First-principles data

Ba2TaS4 (I4/mmm); r2SCAN+rVV10; minimum plasma frequency over all directions: 1.95 eV; maximum directional plasma frequency ωp,max: 3.03 eV; rms Fermi velocity: 3.94 10⁵ m/s; electron mean free path–resistivity product λρ_0: 29.9 10⁻¹⁶ Ω m²; resistivity–mean free path product along the most favorable axis: 27.0 10⁻¹⁶ Ω m²; resistivity–mean free path product along the least favorable axis: 38.0 10⁻¹⁶ Ω m²
hexagonal Mo3Zr3As2P (P-62m); DFT-PBE; minimum plasma frequency over all directions: 1.81 eV; maximum directional plasma frequency ωp,max: 3.06 eV; rms Fermi velocity: 2.93 10⁵ m/s; electron mean free path–resistivity product λρ_0: 29.2 10⁻¹⁶ Ω m²; resistivity–mean free path product along the most favorable axis: 17.2 10⁻¹⁶ Ω m²; resistivity–mean free path product along the least favorable axis: 44.9 10⁻¹⁶ Ω m²
PdTa2Se6 (C2/m); DFT-PBEsol; minimum plasma frequency over all directions: 0.34 eV; maximum directional plasma frequency ωp,max: 3.03 eV; rms Fermi velocity: 3.80 10⁵ m/s; electron mean free path–resistivity product λρ_0: 57.9 10⁻¹⁶ Ω m²; resistivity–mean free path product along the most favorable axis: 24.8 10⁻¹⁶ Ω m²; resistivity–mean free path product along the least favorable axis: 858.1 10⁻¹⁶ Ω m²
L12 Ni3Sn (Pm-3m); DFT-PBE; minimum plasma frequency over all directions: 1.56 eV; maximum directional plasma frequency ωp,max: 1.56 eV; rms Fermi velocity: 1.42 10⁵ m/s; electron mean free path–resistivity product λρ_0: 34.6 10⁻¹⁶ Ω m²; resistivity–mean free path product along the most favorable axis: 34.6 10⁻¹⁶ Ω m²; resistivity–mean free path product along the least favorable axis: 34.6 10⁻¹⁶ Ω m²
orthorhombic AlCoZr (Cmcm); DFT-PBE; minimum plasma frequency over all directions: 2.83 eV; maximum directional plasma frequency ωp,max: 3.36 eV; rms Fermi velocity: 2.70 10⁵ m/s; electron mean free path–resistivity product λρ_0: 13.6 10⁻¹⁶ Ω m²; resistivity–mean free path product along the most favorable axis: 11.3 10⁻¹⁶ Ω m²; resistivity–mean free path product along the least favorable axis: 17.6 10⁻¹⁶ Ω m²
tetragonal MoZr5Sb2 (I4/mcm); DFT-PBEsol; minimum plasma frequency over all directions: 2.14 eV; maximum directional plasma frequency ωp,max: 3.42 eV; rms Fermi velocity: 2.44 10⁵ m/s; electron mean free path–resistivity product λρ_0: 19.6 10⁻¹⁶ Ω m²; resistivity–mean free path product along the most favorable axis: 12.3 10⁻¹⁶ Ω m²; resistivity–mean free path product along the least favorable axis: 27.8 10⁻¹⁶ Ω m²
rhombohedral La4As3Te (R-3m); DFT-r2SCAN; minimum plasma frequency over all directions: 2.29 eV; maximum directional plasma frequency ωp,max: 3.13 eV; rms Fermi velocity: 5.92 10⁵ m/s; electron mean free path–resistivity product λρ_0: 36.0 10⁻¹⁶ Ω m²; resistivity–mean free path product along the most favorable axis: 30.9 10⁻¹⁶ Ω m²; resistivity–mean free path product along the least favorable axis: 53.9 10⁻¹⁶ Ω m²
tetragonal SnGa2Os (P42/mnm); DFT-PBEsol; minimum plasma frequency over all directions: 0.79 eV; maximum directional plasma frequency ωp,max: 1.29 eV; rms Fermi velocity: 1.91 10⁵ m/s; electron mean free path–resistivity product λρ_0: 105.9 10⁻¹⁶ Ω m²; resistivity–mean free path product along the most favorable axis: 66.1 10⁻¹⁶ Ω m²; resistivity–mean free path product along the least favorable axis: 151.6 10⁻¹⁶ Ω m²
monoclinic Zr2SiSb3 (P21/m); DFT-PBEsol; minimum plasma frequency over all directions: 1.25 eV; maximum directional plasma frequency ωp,max: 3.62 eV; rms Fermi velocity: 5.00 10⁵ m/s; electron mean free path–resistivity product λρ_0: 31.4 10⁻¹⁶ Ω m²; resistivity–mean free path product along the most favorable axis: 20.2 10⁻¹⁶ Ω m²; resistivity–mean free path product along the least favorable axis: 133.8 10⁻¹⁶ Ω m²
rhombohedral AlCu2Ba (R-3m); DFT-r2SCAN; minimum plasma frequency over all directions: 2.35 eV; maximum directional plasma frequency ωp,max: 6.08 eV; rms Fermi velocity: 6.98 10⁵ m/s; electron mean free path–resistivity product λρ_0: 14.4 10⁻¹⁶ Ω m²; resistivity–mean free path product along the most favorable axis: 10.7 10⁻¹⁶ Ω m²; resistivity–mean free path product along the least favorable axis: 46.4 10⁻¹⁶ Ω m²
CaCu5-type Fe5Th; DFT-r2SCAN; minimum plasma frequency over all directions: 4.03 eV; maximum directional plasma frequency ωp,max: 4.10 eV; rms Fermi velocity: 3.74 10⁵ m/s; electron mean free path–resistivity product λρ_0: 12.5 10⁻¹⁶ Ω m²; resistivity–mean free path product along the most favorable axis: 11.8 10⁻¹⁶ Ω m²; resistivity–mean free path product along the least favorable axis: 14.2 10⁻¹⁶ Ω m²
orthorhombic NiTiHf (Ima2); DFT-r2SCAN; minimum plasma frequency over all directions: 1.53 eV; maximum directional plasma frequency ωp,max: 2.23 eV; rms Fermi velocity: 1.75 10⁵ m/s; electron mean free path–resistivity product λρ_0: 27.0 10⁻¹⁶ Ω m²; resistivity–mean free path product along the most favorable axis: 19.0 10⁻¹⁶ Ω m²; resistivity–mean free path product along the least favorable axis: 37.3 10⁻¹⁶ Ω m²
tetragonal Ni2ScLiSb2 (P-4m2); r2SCAN+rVV10; minimum plasma frequency over all directions: 3.42 eV; maximum directional plasma frequency ωp,max: 4.41 eV; rms Fermi velocity: 4.96 10⁵ m/s; electron mean free path–resistivity product λρ_0: 15.4 10⁻¹⁶ Ω m²; resistivity–mean free path product along the most favorable axis: 13.3 10⁻¹⁶ Ω m²; resistivity–mean free path product along the least favorable axis: 23.0 10⁻¹⁶ Ω m²
orthorhombic BiBa2Sb2 (Immm); r2SCAN+rVV10; minimum plasma frequency over all directions: 0.92 eV; maximum directional plasma frequency ωp,max: 5.66 eV; rms Fermi velocity: 6.71 10⁵ m/s; electron mean free path–resistivity product λρ_0: 27.4 10⁻¹⁶ Ω m²; resistivity–mean free path product along the most favorable axis: 12.8 10⁻¹⁶ Ω m²; resistivity–mean free path product along the least favorable axis: 249.3 10⁻¹⁶ Ω m²
cubic Pt2ZrLi (Fm-3m); DFT-r2SCAN; minimum plasma frequency over all directions: 7.05 eV; maximum directional plasma frequency ωp,max: 7.05 eV; rms Fermi velocity: 8.17 10⁵ m/s; electron mean free path–resistivity product λρ_0: 8.2 10⁻¹⁶ Ω m²; resistivity–mean free path product along the most favorable axis: 8.2 10⁻¹⁶ Ω m²; resistivity–mean free path product along the least favorable axis: 8.2 10⁻¹⁶ Ω m²
C54 TiSi2 (Fddd); DFT-r2SCAN; minimum plasma frequency over all directions: 5.12 eV; maximum directional plasma frequency ωp,max: 5.45 eV; rms Fermi velocity: 6.53 10⁵ m/s; electron mean free path–resistivity product λρ_0: 12.1 10⁻¹⁶ Ω m²; resistivity–mean free path product along the most favorable axis: 10.7 10⁻¹⁶ Ω m²; resistivity–mean free path product along the least favorable axis: 13.8 10⁻¹⁶ Ω m²